Calculated properties

Crystal	Case	Method	Remark	Total reaction energy per atom removed [eV]
HfF4(100)	reaction Hf* + 4 F* + CH3CN(g) → Hf vacancy + HfF4(CH3CN)(g) at a top Hf atom (originally bonded to 6 F), 1.52 nm² cell	HSE06-D3(BJ)//r²SCAN+rVV10	not checked against measurements	2.44
(111)-oriented bixbyite Y2O3 with a clean surface	reaction Y* + 3 HCl(g) + PMe3(g) → Y vacancy holding 3 H + YCl3(PMe3)(g) at a top Y atom (originally bonded to 5 O), 1.94 nm² supercell	RPBE//r²SCAN+rVV10	not checked against measurements	-1.79
β-phase ZrF4(100) with a single added ZrF4 unit	reaction Zr* + 4 F* + 2 SiCl4(g) → ZrF2Cl2(g) + 2 SiFCl3(g) at the added Zr atom (originally bonded to 6 F), 1.54 nm² supercell	r²SCAN+rVV10	this method missed its lab check on which materials etch	1.34
NiCl2(10-14)	reaction Ni* + 2 Cl* + 2 Hacac(g) → Ni vacancy + Ni(acac)2(g) + 2 HCl(g) at a top Ni atom (originally bonded to 5 Cl), 1.44 nm² supercell	r²SCAN+rVV10	this method missed its lab check on which materials etch; another spin state is close in energy	2.71